RbNiUS3 in Cmcm by r2SCAN → DOS at EF with SOC 0.29 per eV per atom
tetragonal SrSnSb in P4/nmm by r²SCAN+rVV10 → DOS at EF with SOC 0.34 per eV per atom
tetragonal HfZrRh in I4mm by r2SCAN → DOS at EF with SOC 0.68 per eV per atom, cohesive energy with SOC 6.24 eV/atom
orthorhombic La₅Al₂Te₂ in Cmce by r²SCAN+rVV10 → DOS at EF with SOC 0.67 per eV per atom
hexagonal Hf₄AlSnC₂ in P6̄m2 by r2SCAN → DOS at EF with SOC 0.31 per eV per atom
Ta3Cu2N in P4132 by r2SCAN → DOS at EF with SOC 0.63 per eV per atom, cohesive energy with SOC 6.34 eV/atom
hexagonal Ti₆ZnSb in P6̄m2 by r2SCAN → DOS at EF with SOC 0.74 per eV per atom
rhombohedral CaY₂Ir₉ in R3̄m by r2SCAN → DOS at EF with SOC 0.90 per eV per atom, cohesive energy with SOC 6.20 eV/atom
tetragonal Ta₄CuB in P4/mcc by r2SCAN → DOS at EF with SOC 0.55 per eV per atom, cohesive energy with SOC 6.99 eV/atom
monoclinic Sr₂CaTaO₆ in C2/m by r2SCAN → DOS at EF with SOC 0.62 per eV per atom
cubic Ba₂BiIrO₆ in Fm3̄m by r2SCAN → DOS at EF with SOC 0.18 per eV per atom
tetragonal Fe₂Pt₉In in P4/mmm by r2SCAN → DOS at EF with SOC 0.68 per eV per atom
tetragonal ordered Hf₀.₂₅Ti₀.₇₅Fe in P4/mmm by r2SCAN → DOS at EF with SOC 0.18 per eV per atom, cohesive energy with SOC 4.97 eV/atom
monoclinic V₂Ni₈Ir in C2/m by r2SCAN → DOS at EF with SOC 0.90 per eV per atom, cohesive energy with SOC 4.84 eV/atom
monoclinic Ba₃Au₂Sn₂ in C2/m by r2SCAN → DOS at EF with SOC 0.55 per eV per atom
monoclinic TiVWMo₃ in P2₁/m by r2SCAN → DOS at EF with SOC 0.67 per eV per atom